Computed values

the Pt5Se4 (001)/Gd3BiO3 (100) interface was studied in r2SCAN+rVV10, where its shortest interatomic distance across the interface equals 2.30 Å and its interface dipole Δ equals 2.37 eV.
the LaPt2 (110)/AlP (110) interface was studied in r2SCAN+rVV10, where its shortest interatomic distance across the interface equals 2.33 Å and its interface dipole Δ equals -1.50 eV.
the Ti3AlN (100)/InGaSb2 (001) [zincblende (100)] interface was studied in r2SCAN+rVV10, where its shortest interatomic distance across the interface equals 2.75 Å and its interface dipole Δ equals -0.45 eV.
Cmcm SrSn(111) on P-4m2 Ga2AsP(100) [zincblende (110)] was studied in r2SCAN+rVV10, where its shortest interatomic distance across the interface equals 2.67 Å and its interface dipole Δ equals -1.77 eV.
the NiAl (110)/cubic PbTiO3 (100) interface was studied in r2SCAN+rVV10, where its shortest interatomic distance across the interface equals 1.90 Å and its interface dipole Δ equals 1.02 eV.
Cmcm YGe3(001) on R-3m RbHoS2(0001) was studied in r2SCAN+rVV10, where its shortest interatomic distance across the interface equals 3.69 Å and its interface dipole Δ equals 2.26 eV.
Within r2SCAN+rVV10, the PdCoO2 (01-15)/GaGeTe (0001) interface is found to have a shortest interatomic distance across the interface of 2.53 Å and an interface dipole Δ of -0.12 eV.
Pm-3m NbRh3(100) on I-4 Cu2ZnSnS4(100) was studied in r2SCAN+rVV10, where its shortest interatomic distance across the interface equals 2.26 Å and its interface dipole Δ equals -0.25 eV.
Within r2SCAN+rVV10, the Mo (110)/SrMg2Sb2 (0001) interface is found to have a shortest interatomic distance across the interface of 2.67 Å and an interface dipole Δ of 1.77 eV.
the NbAs2 (20-1)/InSbS3 (001) interface was studied in r2SCAN+rVV10, where its shortest interatomic distance across the interface equals 2.54 Å and its interface dipole Δ equals 0.24 eV.
Fm-3m NdSe(100) on Fm-3m SrS(100) was studied in r2SCAN+rVV10, where its shortest interatomic distance across the interface equals 2.97 Å and its interface dipole Δ equals 0.66 eV.
the CoSi2 (111)/Mg4Ta2O9 (0001) interface was studied in r2SCAN+rVV10, where its shortest interatomic distance across the interface equals 2.71 Å and its interface dipole Δ equals 0.77 eV.
Within r2SCAN+rVV10, the PtTe (0001)/SrUO4 (01-12) interface is found to have a shortest interatomic distance across the interface of 3.30 Å and an interface dipole Δ of -0.17 eV.
Within r2SCAN+rVV10, the Zr3Al3C5 (0001)/rhombohedral MoS2 (0001) interface is found to have a shortest interatomic distance across the interface of 2.39 Å and an interface dipole Δ of -0.99 eV.
Within r2SCAN+rVV10, the LuPd (110)/SrN6 (011) interface is found to have a shortest interatomic distance across the interface of 2.16 Å and an interface dipole Δ of -0.20 eV.
Within r2SCAN+rVV10, the TiAl (110)/MgAl2O4 (100) interface is found to have a shortest interatomic distance across the interface of 1.86 Å.